Simulation summary

r²SCAN+D3(BJ)-ATM gives Sn substituting for Si in LaPd2Al4Si in P4/nmm (1 in 4) a substitution energy E_sub of 0.46 eV.
rev-vdW-DF2 gives S4 Se1 Te1 W3 in Imm2 (remark: doubtful: the gap is so narrow that the bands may be inverted) a hole effective mass (harmonic mean over directions) of 0.965 m_e.
r²SCAN+D4 gives neutral interstitial K (Kᵢ) in H5 K1 Rb4 in R3̄m (40-atom cell, from the pure elements) an E_f of 2.45 eV.
r²SCAN gives Ti replacing Hf (Ti_Hf) in Cu1 Hf1 Rh1 Zn1 in F4̄3m (1 in 8) a substitution energy E_sub of 0.09 eV.
vdW-DF gives a neutral vacancy on the S sublattice (V_S) (site 2 of 8) in Mo1 S8 W1 Zr2 in Pm (24-atom cell) a near-Fermi-level density of states (DOS, window half-width ≈ 0.4 eV) of 0.488 states/eV per atom.
r²SCAN+SOC predicts that neutral H at an interstitial site (Hᵢ) in Ge1 Hf2 in P6̄2m (27-atom cell) has a near-Fermi-level density of states (DOS, window half-width ≈ 0.4 eV) of 0.388 states/eV per atom.
LDA gives a neutral Mo vacancy (next to 5 S and 1 Te) in a sheet of Mo3S5Te (27-atom cell) a maximum spin magnetic moment on a single atom of 0.001 μB.
r²SCAN gives neutral C at an interstitial site (Cᵢ) in Hf1 Pd6 Ta1 in P6₃/mmc (32-atom cell) a largest displacement magnitude among host-lattice atoms of 0.213 Å.